Simulation summary

| formula | space group | system | method | mean distance to the nearest neighbour [Å] | distance between the film's outermost nuclei [Å] | shortest distance between two atoms [Å] |
|---|---|---|---|---|---|---|
| SnPbS2 | #123 | (110) surface plane, film thickness 14.6 Å | DFT-PBEsol | 2.758 | 11.59 | 2.652 |
| Cu2Sb-type MnAlGe | #129 | (100) surface plane, film thickness 7.7 Å | DFT-PBEsol | 2.477 | 6.083 | 2.439 |
| HgZn2SeTe2 | P3m1 | (11-20) surface, 8.6 Å film | DFT-PBEsol | 2.547 | 7.607 | 2.408 |
| NaGeNO | #29 | (100) surface plane, film thickness 11.2 Å | DFT-PBEsol | 1.894 | 9.678 | 1.726 |
| In2GaP3 | #119 | (100) surface plane, film thickness 6.1 Å | DFT-PBEsol | 2.449 | 4.616 | 2.357 |
| Cu2Al3 | #164 | (0001) surface plane, film thickness 5.0 Å | DFT-PBEsol | 2.486 | 3.338 | 2.472 |
| MoGeSi | #43 | (010) surface plane, film thickness 8.8 Å | DFT-r2SCAN | 2.491 | 7.024 | 2.419 |
| Ni3Fe | #139 | (100) surface plane, film thickness 5.3 Å | DFT-PBE | 2.463 | 3.514 | 2.458 |